First-principles data

Within r2SCAN, the Σ11 (441)/(-2-25)[1-10] asymmetric tilt grain boundary in fcc Cu (remark: a lower structure may exist; may depend on the cell's size) is found to have a minimum Cu-Cu distance of 2.35 angstrom.